Computed values

When double perovskite La₂MgZrO₆ is calculated with PBEsol, the calculated band gap is 3.48 eV.